Computed values

Calculations on Tl4SiGeS10 (space group P1) with LDA yield a calculated smallest direct gap of 1.054 eV.
With r2SCAN+SOC, we obtain for tetragonal LaOs₂Hg₂C (space group P4/mmm) a calculated band gap of 0.0 eV.
Calculations on tetragonal ordered SnSe₀.₈Te₀.₂ (space group I4/mmm) with r2SCAN yield a lattice constant a of 4.316 Å, a lattice constant c of 30.42 Å, a density of 6.078 g/cm³ and a mean distance to the nearest neighbour of 3.003 Å.
Calculations on cubic W₆PtAl (space group Pm-3) with v2-sregTM (remark: doubtful) yield a density of states within about 0.2 eV of the Fermi level of 0.368 states/eV per atom.
Calculations on rhombohedral Be₂Zn₂STe₃ (space group R3m) (strained +2.25% in shear between [11-20] and [0001]) with HSE06 yield a mean distance to the nearest neighbour of 2.366 Å, a shortest distance from Be to its first shell of neighbours of 2.080 Å and a longest distance from Be to its first shell of neighbours of 2.470 Å.
With r2SCAN+rVV10, we obtain for InSnCrCl6 (space group P3) a lowest optical phonon at the zone centre (negative if imaginary) of 18.27 cm⁻¹.
With PET-MAD-S 1.6+D3(BJ) (machine-learned potential), we obtain for C10H6N4O4 (space group Fmmm) (at 1 GPa) (remark: without LO-TO splitting) a highest zone-center phonon frequency of 3195 cm-1.
With r2SCAN, we obtain for orthorhombic Sc₃Zn₄Si₄ (space group Immm) a density of states within about 0.4 eV of the Fermi level of 0.432 states/eV per atom.
Calculations on monoclinic ordered CaAl₁.₅Ga₂.₅ (space group Pm) with PBEsol yield a formation energy of -0.3 eV/atom.
With PBEsol+DMFT, we obtain for tetragonal Co₄Rh (space group I4/m) (P = 16 GPa) a calculated band gap of 0.0 eV.
With HSE03, we obtain for tetragonal Fe₃Pt₄Cu (space group P4/mmm) a volume of 14 Å³/atom.
With PBEsol+SOC, we obtain for Sc2MnNi (space group P4/mmm) a density of states within about 0.2 eV of the Fermi level of 1.084 states/eV per atom, a largest spin moment on one atom of 3.009 μB and a largest orbital moment on one atom, in size of 0.017 μB.
With LDA, we obtain for cubic FeIr₃ (space group Pm-3m) ([001] axis strained uniaxially by -0.8%) a density of states within about 0.4 eV of the Fermi level of 1.114 states/eV per atom and a largest spin moment on one atom of 2.115 μB.
Calculations on BaPdGa6 (space group P4/mmm) with PBEsol yield a calculated band gap of 0.0 eV.
With r2SCAN, we obtain for tetragonal CaCuSb₂ (space group P4/nmm) a volume of 24 Å³/atom.
Calculations on hexagonal Y₃NiZn₂Al₃ (space group P-62m) with r2SCAN yield a density of states within about 0.2 eV of the Fermi level of 0.606 states/eV per atom.